DFT results

SrZnRhSn2 [P4/nmm, tetragonal] was studied in DFT (PBEsol) (remark: doubtful), where its density of states within about 0.2 eV of the Fermi level equals 0.471 states/eV per atom.

The (110) face of Ti2WNi [P4/mmm, tetragonal] (10.9 Å thick) was studied in DFT-LDA, where its density of states within about 0.2 eV of the Fermi level equals 1.207 states/eV per atom.

Within BEEF-vdW, the (100) face of CaAuInGa [C2/m, monoclinic] (15.6 Å thick) is found to have a density of states within about 0.2 eV of the Fermi level of 0.351 states/eV per atom.

A (100) thin film of Pt2AgZn2 (slab thickness of about 7 Å, indexed in the ordered cell, Pt atoms nearest the surface replaced with Pd) was studied in MVS, where its density of states within about 0.2 eV of the Fermi level equals 0.310 states/eV per atom.

Within r2SCAN meta-GGA, a (10-11) thin film of VSn (roughly 8 Å in thickness, outermost Sn sites occupied by Ge) (remark: doubtful) is found to have a density of states within about 0.2 eV of the Fermi level of 0.647 states/eV per atom, a spin polarisation near the Fermi level of 18.60 % and a largest spin moment on one atom of 2.342 μB.

RuRh2Pt [I-4m2, tetragonal] was studied in TM, where its density of states within about 0.2 eV of the Fermi level equals 1.215 states/eV per atom and its mean Fermi velocity equals 4.393 10⁵ m/s.

Within HSE12s, a (101) thin film of Hf3Ru2Pd (parent-cubic {310} orientation, with a thickness of about 12 Å) is found to have a density of states within about 0.2 eV of the Fermi level of 0.499 states/eV per atom.

Within HSE12s, the (001) face of Ti4In2C [I4_1/amd, tetragonal] (12.7 Å thick) is found to have a density of states within about 0.2 eV of the Fermi level of 0.717 states/eV per atom.

Within EV93, a (101) thin film of Pt3Ga (thickness t ≈ 9 Å) is found to have a density of states within about 0.2 eV of the Fermi level of 0.714 states/eV per atom.

Within DFT (PBEsol), the (001) face of HfCo4Ge6 [I-42m, tetragonal] (4.3 Å thick) is found to have a density of states within about 0.2 eV of the Fermi level of 0.610 states/eV per atom.

The (0001) face of Hf3ZrIn3 [P6_3/m, hexagonal] (12.5 Å thick) was studied in r²SCAN+SOC, where its density of states within about 0.2 eV of the Fermi level equals 0.834 states/eV per atom.

The (11-20) surface of Ag4Al3 [R-3m] (7.2 Å film) was studied in r²SCAN+rVV10, where its density of states within about 0.2 eV of the Fermi level equals 0.311 states/eV per atom.